First-principles data

* N diffusion along the Σ5 (001) twist grain boundary in fcc Cu: r2SCAN (remark: this method missed its lab check) segregation energy from its most stable site in bulk Cu (negative if bound) -0.66 eV